Simulation summary

formula; symmetry; case; functional; remark; result; observed
GeSiO4; P-421m, no. 113; Si_{Ge}×, 24-atom host supercell, chemical potentials taken from the elemental phases; LDA; doubtful: it includes the strain energy of another functional's geometry; defect formation enthalpy ΔHf -3.5 eV; -
ScMnAl; Imma, no. 74; Sc_{Al}×, 36 atoms per supercell; PBEsol+DMFT; -; "largest lasting magnetic moment of any d shell in the paramagnetic regime 1.525 μ_B; largest instantaneous d-electron local moment 2.492 μ_B"; -
Li3AcBi2; P-3m1, no. 164; (11-20) surface, film 9.5 angstroms in thickness; HSE06; -; theoretical smallest direct gap 1.145 eV; -
RuNi3Al4; P4/mmm, no. 123; (110) surface, film 4.2 angstroms in thickness; r²SCAN+rVV10; -; average DOS within approximately ±0.2 eV of the Fermi level 0.646 states/eV per atom; -
calcium peroxide; Immm, no. 71; (001) surface, film 13.7 angstroms in thickness; HSEsol; -; electron affinity (EA) 1.0 eV; -
AuCu2Zn; Pmm2, no. 25; (110) surface, film 8.7 angstroms in thickness; vdW-DF-C09; doubtful; average DOS within approximately ±0.2 eV of the Fermi level 0.309 states/eV per atom; -
SnS; P21/m; P substituting for S, 1 in 16; HSE06; -; "theoretical max. energy gap near EF 0.374 eV; theoretical E_LUMO − E_HOMO 0.000 eV"; undoped SnS (α, herzenbergite): band gap = 1.1 eV (bulk)
Sc6Bi2Se11S; Pm, no. 6; -; HSE06; doubtful: it includes the strain energy of another functional's geometry; mixing energy relative to Sc3BiS6 and Sc3BiSe6 in the P21/m structure -3.352 meV/atom; -